Computed values

indiffusion of atomic nitrogen at the silicon/titanium-terminated TiSi(210) surface, axes b < c < a, 1.0 N atoms/nm², from its most stable site on the surface to that up to 2.15 Å deep; r2SCAN+rVV10 on rescaled rev-vdW-DF2 geometries (remark: not checked against measurements; a lower route may have been missed); overall barrier (without zero-point energy) 1.39 eV
bond scission of adsorbed SiF₂ that gives SiF* and F* on iridium (100); optB88-vdW//rev-vdW-DF2 (remark: the same calculation in rev-vdW-DF2 missed its lab check); activation barrier from the adsorbed reactant 1.00 eV; energy of the transition state relative to the gas-phase reactant -2.34 eV
freestanding (211)-oriented antipolar Pbca Hf₀.₅Zr₀.₅O₂ thin film with a thickness of 5 cation layers, Miller indices w.r.t. a = 10.0, b = 5.2, c = 5.1 Å, alternating Hf/Zr planes, free in-plane lattice, areas normalized to the unrelaxed cut, clean; r2SCAN+rVV10 (remark: not checked against measurements); spacing between cation layers 1 and 2 (counted from the face with the higher vacuum level) 2.988 Å; spacing between cation layers 2 and 3 (counted from the face with the higher vacuum level) 2.982 Å; spacing between cation layers 3 and 4 (counted from the face with the higher vacuum level) 2.982 Å; spacing between cation layers 4 and 5 (counted from the face with the higher vacuum level) 2.990 Å
m-hafnia, defect pair of indium substituting for hafnium and nitrogen substituting for oxygen, minimum-energy configuration at every charge state; HSE (remark: the supercell may bias an open shell's anisotropy; not checked against measurements); lowest principal value of the elastic dipole (positive if it expands the crystal) (charge +3, Fermi level at the valence band top) 5.1 eV; middle principal value of the elastic dipole (positive if it expands the crystal) (charge +3, Fermi level at the valence band top) 12.9 eV; highest principal value of the elastic dipole (positive if it expands the crystal) (charge +3, Fermi level at the valence band top) 17.5 eV
CuCl₂ (001), reaction Cu(Me2amd)* + Cl* + H(Me2amd)(g) → Cu(Me2amd)2* + HCl(g) (Me2amd = N,N'-dimethylacetamidinate) at a top Cu atom (originally bonded to 4 Cl), in-plane supercell area: 1.67 nm2; r2SCAN+rVV10 (remark: not checked against measurements; a ligand is more a radical than an anion; a lower magnetic state may exist; a state is an ion pair, not a neutral adsorbed molecule; a state may be metastable; an electron also moves, which the equation doesn't show; its electronic state is in doubt); reaction energy of the ligand's uptake 0.39 eV
Cl adsorbed on clean Rh(100), coverage 3.5 nm⁻², removal of one surface atom as RhCl3(g), in-plane supercell area: 1.15 nm2; rev-vdW-DF2//r2SCAN+rVV10 (remark: not checked against measurements; an upper bound); removal energy (at the easiest site found, with any ligands taken from the surface) 7.83 eV
zinc-blende silicon carbide, defect pair of a carbon-on-silicon antisite and a vacancy on the silicon sublattice, 3C polytype, charge -1, spin 3/2, about Cs symmetry, nucleus: C with 4 C at 1.57 to 1.67 Å, part of the defect, 1.57 Å from the atom with the most spin; r2SCAN on HSE06 geometries; net spin on the atom (in its Voronoi cell) -0.013 electrons
the reaction Al(CH3CH(CH2)CH3)2Cl* → Al(CH3CH(CH2)CH3)Cl* + CH3CH(CH2)CH3* on Al/Ru-terminated RuAl(110); rev-vdW-DF2 (remark: this method missed its lab check); activation barrier from the adsorbed reactant 0.22 eV; energy of the transition state relative to the gas-phase reactant -2.39 eV
aluminum and niobium co-doped HfO₂, antipolar orthorhombic phase (Pbca), at 6.25% and 6.25% of cation sites, respectively, on a (001) polar-phase template at 0% epitaxial strain, in its own energetically favored orientation, one Hf₂₈Al₂Nb₂O₆₄ quasirandom configuration; HSE06 on r2SCAN+rVV10 geometries (remark: not checked against measurements); energy relative to the polar Pca21 film 15.2 meV per formula unit
amorphous indium gallium zinc oxide with an atomic ratio of In:Ga:Zn = 1:4:1, Ga atom (bonded to 5 O; to 4 O without the defect; 2.53 Å from the defect) at interstitial H (charge -1; as a hydroxyl; nearest metals Ga at 2.3 Å, Ga at 2.5 Å, Ga at 2.5 Å, Ga at 2.6 Å and Ga at 2.7 Å); LAK on r2SCAN geometries (remark: such values missed their lab check; a learned potential made the glass; it may ionize in a larger cell; metals trap two of the electrons, and in HSE06 such forms are almost never as stable as charge +1); quadrupole coupling C_Q of ⁷¹Ga -31.5 MHz
diamond cubic Si (space group Fd-3m), Be on Si's site, charge -1, spin 1/2, about Cs symmetry, nucleus: Si with 4 Si at 2.36 to 2.37 Å, 5.8 Å from the atom with the most spin; PBEsol on HSE06 geometries (remark: probably depends on the cell's size; the isotropic part lacks core polarization); isotropic ²⁹Si hyperfine coupling a -6.38 MHz; axial ²⁹Si hyperfine coupling b (A∥ = a + 2b) -3.31 MHz
a-SiO₂ (4.1 OH/nm²), band of the O-H stretch of hydrogen-bonded OH bonded to Si (the higher in wavenumber of 2 such; one mode per cell) at the reacting site after the step O-H* + O-Ru(C5H5)* → (O)2Ru* + CpH (earlier: RuCp2 binds at O-H and loses Cp as CpH), slab model with a cell area of 1.5 nm²; r2SCAN+rVV10 (remark: such values missed their lab check in r2SCAN+rVV10; one small patch, and a learned potential made the glass; the product may have lower forms); harmonic wavenumber 3696 cm-1; harmonic wavenumber with D in place of H 2689 cm-1